First-principles data

compound, symmetry, theory, band gap narrowing due to parallel spin alignment (HSE06) [eV], HSE06 energy gap of the FM spin configuration [eV]
LiMnF₃ (lithium manganese fluoride), R3c, HSE, 0.84, 4.81
SrMnF₆ (strontium manganese fluoride), R-3m, HSE, 0.09, 5.18
spinel nickel orthogermanate, -, HSE, 0.16, 3.75
manganese difluoride, Fm-3m, HSE, 0.69, 4.61